Calculated properties

## bare TiN(100) surface, reaction MoOCl4 → MoOCl3* + Cl* at a full inhibitor layer of acetylacetone (enol) (bound by Hacac → C5H7O2* + ½ H2; 3.4 per nm²), surface cell area 1.78 nm²
r2SCAN+rVV10 results
remark: not checked against measurements; its electronic state is in doubt; the adsorbed precursor is ionized, so this holds only at about one per cell
ΔE‡ (from the adsorbed state): 1.61 eV

## a-HfO2 with an OH site density of 6.7 sites/nm², reaction OH* + EtOH → OEt* + H2O (EtOH = ethanol), lateral cell area 1.19 nm², under 10 Pa of gas
transition-state theory on HSE06-D3(BJ)//r2SCAN+rVV10 results
remark: not checked against measurements; one patch of a glass that a learned potential made
Arrhenius activation energy for desorption of the gaseous product at 250 °C: 0.74 eV
log10 of the rate coefficient for desorption of the gaseous product in s⁻¹ at 250 °C: 9.3

## normal near-interface C-C bond in model 4 of the polar-face SiO2/4H-SiC stack, 1.1 Å into the 4H-SiC from interface 1, the Si face, (0001), of 4H-SiC against SiO2, total charge 0, reaction: C-C + H2O → C-OH + H-C
HISS results
remark: one path at one site in one model; not checked against measurements
forward activation energy: 3.59 eV
reverse barrier: 2.14 eV
reaction energy: 1.45 eV

## isolated neutral B–Ca atom pair, lowest-energy state found, with respect to the isolated atoms
scalar-relativistic Hartree-Fock results
remark: not checked against measurements
pair interaction energy at an interatomic distance of 0.8 Å: 72.32 eV
pair interaction energy at an interatomic distance of 0.9 Å: 45.28 eV
pair interaction energy at an interatomic distance of 1 Å: 29.23 eV
pair interaction energy at an interatomic distance of 1.1 Å: 19.78 eV
pair interaction energy at an interatomic distance of 1.2 Å: 14.16 eV
pair interaction energy at an interatomic distance of 1.3 Å: 10.68 eV

## hydrolysis of the Si–H bond of Si(OH)F2-H in water, 3 additional explicit water molecules, pure water, associative mechanism
DLPNO-CCSD(T)/CBS//B3LYP-D4 plus ωB97M-V/SMD solvation results
remark: this method missed its lab check
Gibbs energy change ΔG for forming the prereaction complex from the separated reactants at 25 °C: 17.2 kJ/mol
ΔG‡(TS1) vs. separated reactants (Si–O formation, 25 °C): 25.1 kJ/mol
ΔGIM relative to the sum of the isolated reactants (adduct intermediate, T = 25 °C): 22.6 kJ/mol
G(TS2) − G(separated reactants) for Si–H cleavage with 3 H transfers at 25 °C: 87.1 kJ/mol
ΔG(separated reactants → product complex) at 25 °C: -80.8 kJ/mol

## the reaction CH2NH* → CH2* + NH* on Mo/Si-terminated tetragonal MoSi2(110)
harmonic transition-state theory on r2SCAN+rVV10//rev-vdW-DF2 results
remark: the same calculation in rev-vdW-DF2 missed its lab check on barriers
log10 of the forward rate coefficient in s⁻¹ at 200 °C: -2.4
log10 of the forward rate coefficient in s⁻¹ at 300 °C: 0.4
log10 of the forward rate coefficient in s⁻¹ at 400 °C: 2.5
log10 of the site-normalized backward rate constant in s⁻¹ at unit coverages, 300 °C: -6.7
log10 of the reactive uptake coefficient per gas-surface collision at T = 300 °C: 0.0

## a-InGaZnO4 at a low density of 5.53 g/cm³, O atom (bonded to 3 In; 2.82 Å from the defect) at interstitial H (charge +1; as a hydroxyl; nearest metals Zn at 2.3 Å, Zn at 2.4 Å, In at 2.5 Å, Ga at 2.7 Å and Ga at 3.4 Å)
r2SCAN results
remark: such values missed their lab check; a learned potential made the glass
nuclear quadrupole coupling constant C_Q of ¹⁷O: 5.60 MHz
asymmetry parameter η of the electric field gradient tensor: 0.28

## amorphous In-Ga-Zn-O (In:Ga:Zn = 3:1:1), In atom (bonded to 5 O at 2.05 to 2.28 Å), defect-free, melt-quenched sample 3
r2SCAN with semicore states results
remark: such values missed their lab check, which had only other elements; a learned potential made the glass; the sign means little, as η is near 1
C_Q(¹¹⁵In): -257 MHz

## gaseous SiH3Et, name: ethylsilane
ωB97X-D3(BJ) results
Hirshfeld partial charge on silicon: 0.30 e
net Hirshfeld charge on each monatomic H ligand of the central Si: -0.08 e
Hirshfeld charge of the ethyl ligand: -0.07 e

## the reaction H2* + F* → HF* + H* on Rh(111)
harmonic transition-state theory on r2SCAN+rVV10//rev-vdW-DF2 results
remark: the same calculation in rev-vdW-DF2 missed its lab check on barriers; the slab's lower magnetic state isn't used
log10 of the site-normalized forward rate constant in s⁻¹ at unit coverages, 200 °C: 8.8
log10 of the site-normalized forward rate constant in s⁻¹ at unit coverages, 300 °C: 9.3
log10 of the site-normalized forward rate constant in s⁻¹ at unit coverages, 400 °C: 9.7
log10 of the site-normalized backward rate constant in s⁻¹ at unit coverages, 300 °C: 7.6

## bare C54-phase TiSi2(001), F atom (in F3S; bonded to S; F-S 1.59 Å; one of 2 alike) of reacted SF6 (split into F3S (on Si) and 3 × F (on Ti)), adsorbed at an areal density of 0.64/nm²
PBEsol ΔSCF on r2SCAN+rVV10 geometries results
remark: its lab check passed, but had no case like this; the thin slab distorts; the surface is metastable, as it has a lower form; other products may be lower
binding energy of the F 1s photoemission line (zero at the Fermi level, calibrated using one measured line): 686.32 eV

## a-SiO2 terminated by OH at an areal density of 4.1 nm⁻², band of the bend of OH bonded to Si (mixed with the Si-O stretch of OH bonded to Si; motion of the slab's own bonds; the higher in wavenumber of 2 such; one mode per cell) at the reacting site before the step O-H* + Si(nPr)Cl3 → O-Si(nPr)Cl2* + HCl, 1.5 nm² surface cell
r2SCAN+rVV10 results
remark: not checked against measurements; one small patch, and a learned potential made the glass; less sure, as it couples to atoms that were held
out-of-plane IR intensity per cell: 79 km/mol

## adsorbate-free CoSi2(111) cut to expose an intact Si-Co-Si sandwich layer, surface Co atom (bonded to 7 Si, and to Cl of the adsorbate; 0.5 Å below the adsorbate-free surface's top heavy atom) beside reacted HfCl4 (split into Cl3Hf (on Co and Si) and Cl (on Co and Si)), adsorbed at an areal density of 0.91/nm²
r2SCAN on r2SCAN+rVV10 geometries results
remark: other products may be lower
ground-state QTAIM charge of Co: -0.77 e
final-state partial charge on Co from Bader analysis, including the charge of the core hole: -0.52 e

## the gas-phase addition MoO2Br2 + NH3 → Mo(NH2O)(OH)Br2
PW6B95-D3(BJ)//ωB97X-D3(BJ) results
remark: not checked against measurements; part of the path wasn't followed, so the barrier may be higher
enthalpy of the activated complex at 298 K relative to the separated-reactant asymptote (triplet route, elementary step 2 of 2): 282.3 kJ/mol

## CaZrO3 with the perovskite structure, (001)-oriented film under +2% biaxial strain, space group P21/m
r2SCAN+rVV10 results
remark: not checked against measurements
E(strained) − E(stress-free): 51.7 meV per formula unit
½(σ11 + σ22) in the film plane (positive when tensile): 6.3 GPa

## gaseous IrBr2, name: iridium dibromide
CCSD(T)//ωB97X-D3(BJ) results
remark: not checked against measurements
first vertical ionization energy: 9.65 eV
EA_vert: 3.07 eV
adiabatic electron affinity: 3.17 eV
negative-ion vertical detachment energy: 3.27 eV